GGA-PBEsol gives interstitial C at the asymmetric 35.4° grain boundary (1 -4 1)/(-11 -4 5) (Σ27) in bcc Mo (site ranked 3 of 67 from the most stable by a learned potential, 0.79 solute atoms per nm²) (remark: not checked against measurements) a segregation energy E_seg, referenced to the lowest-energy site in bulk Mo (negative means segregation is favorable) of -2.41 eV.